Calculated properties

crystal	symmetry	case	functional	remark	static dielectric constant κ
Al2GaScN4	Cm, no. 8	-	PBEsol	-	11
CdZnCa2Ba2S6	Amm2, no. 38	-	r2SCAN	-	13
SnHfO4	I4_1/amd, no. 141	-	PBEsol	-	26
AcCsS2	P6_3/mmc, no. 194	-	LDA	-	12
LaTe2	C2/m	+1.5% uniaxial strain along [100]	PBEsol	doubtful	26
LuCsO2	R-3m, no. 166	-	PBEsol	-	20
BaSnTeO6	P-6c2	on the lattice of BaGeTeO6	PBEsol	-	9
Zn3BeSSe3	P3m1, no. 156	-	PBEsol	-	9
cristobalite-type PNO	I2_12_12_1, no. 24	-0.8% uniaxial strain along [100]	r2SCAN	-	6
MgCs2Cl4	I4/mmm, no. 139	-	r2SCAN	-	6
Cs2CaCl2I2	I4/mmm	+1.5% uniaxial strain along [100]	r2SCAN	-	6
ZnBe3Te4	P-43m, no. 215	-	PBEsol	-	9
BaGeTeO6	P-6c2, no. 188	-	PBEsol	-	10
Zn2Mg3Se2Te3	R3m, no. 160	+3% biaxial strain in the (10-10) plane	PBEsol	doubtful	10
Ba4PI4Br	C2/m, no. 12	+0.8% biaxial strain in the (100) plane	r2SCAN	-	9
calcium metaantimonate	C2/m, no. 12	-	PBEsol	-	11
Zn2Be3SeTe4	R3m, no. 160	-2.25% uniaxial strain along [11-20], other dimensions held	PBEsol	doubtful	9
CdZn2MgS2Se2	Pm, no. 6	-	r2SCAN	-	9
Y3LaO6	Cm, no. 8	-	r2SCAN	-	22
BSiPN4	R3, no. 146	-	r2SCAN+D4	-	6
AlGaP2	C2/m, no. 12	-	r2SCAN+D3(BJ)	doubtful	11
HgKRbSe	I-4m2, no. 119	-	r2SCAN	-	16
HfSi3C4	P-4m2, no. 115	-	r2SCAN	doubtful	13
K2NiF4-type Ca2SiO4	I4/mmm	+0.8% uniaxial strain along [110]	PBEsol	-	17
KRb2CsS2	P-4m2, no. 115	+3.6% uniaxial strain along [100], other dimensions held	PBEsol	-	7
ZnHOF	R3m, no. 160	started as Cm	PBEsol	-	8
Ga2SiSe	I-42d	-	r2SCAN+D3(BJ)	-	14
RbCs3Cl4	Cmmm, no. 65	-	r2SCAN	-	5
ZnSiPSb	Cc, no. 9	+0.75% biaxial strain in the (001) plane	PBEsol	doubtful	16
NaRb2AsF6	Fm-3m, no. 225	-	N12	-	10
Mg2CdZnO4	Cm	+1% biaxial strain in the (001) plane, other dimensions held	r2SCAN	-	8
silver aluminum sulfide	P-4m2, no. 115	at 1 GPa	r2SCAN	-	7